Calculated properties

1. monoclinic In₂Ge₂O₇, substitutional Ir impurity at the In site (Ir_In), 1/6 substitution: r2SCAN meta-GGA a 6.670 Å, b 8.784 Å, c 4.897 Å, mean distance between the dopant and its 6 nearest neighbours 2.063 Å, lattice volume change on a per-atom basis -1.727 %
2. AsTe₂ (space group C2/m, #12): r2SCAN meta-GGA (remark: doubtful: the cell's symmetry or starting geometry may have kept it from a lower structure) a 15.05 Å, b 4.062 Å, c 6.199 Å
3. Hf₄S₅SeTe₂ (space group Pm, #6): HSE06+D3 a 8.979 Å, b 3.719 Å, c 9.188 Å, density 6.541 g/cm3, mean nearest-neighbour (NN) spacing 2.586 Å, lattice angle β of the conventional cell 89.90 deg
4. 3R-AgAlO₂, substitutional As impurity at the Al site (As_Al), 1/16 substitution: HSE06 hybrid DFT a 2.910 Å, c 18.37 Å, mean distance between the dopant and its 6 nearest neighbours 2.095 Å, lattice volume change on a per-atom basis 1.723 %
5. NaAg₂TlSe₂ (space group P-3m1, #164), substitutional Br impurity at the Se site (Br_Se), 1/18 substitution: r2SCAN meta-GGA a 4.517 Å, c 8.356 Å, mean distance between the dopant and its 3 nearest neighbours 2.866 Å, lattice volume change on a per-atom basis 0.746 %
6. In₄GaAlN₆ (space group R3, #146), substitutional C impurity at the N site (C_N) (next to 4 In), 1/12 substitution: r2SCAN meta-GGA a 5.898 Å, c 16.74 Å, mean distance between the dopant and its 4 nearest neighbours 2.129 Å, lattice volume change on a per-atom basis 0.827 %
7. Mg₂NiO₄ (space group Imma, #74), substitutional Co impurity at the Ni site (Co_Ni), 1/8 substitution: r2SCAN meta-GGA a 5.809 Å, b 5.816 Å, c 8.335 Å, mean distance between the dopant and its 6 nearest neighbours 1.947 Å, lattice volume change on a per-atom basis 0.331 %
8. HgZn₃S₃Te (space group P3m1, #156), substitutional I impurity at the Te site (I_Te), 1/4 substitution: r2SCAN meta-GGA a 4.031 Å, c 13.45 Å, mean distance between the dopant and its 4 nearest neighbours 2.807 Å, lattice volume change on a per-atom basis 1.448 %